Computed values

* GaP (gallium phosphide), V(P)–Si(Ga) pair, charge +1, spin 1/2, about Cs symmetry, nucleus: P with 1 Si at 2.29 Å and 3 Ga at 2.39 Å, 2.29 Å from the atom with the most spin: r2SCAN on HSE06 geometries (remark: this charge is never the stable one; the isotropic part lacks core polarization) ³¹P Fermi contact hyperfine constant 58.1 MHz, ³¹P anisotropic hyperfine coupling constant b (A∥ = a + 2b) 12.4 MHz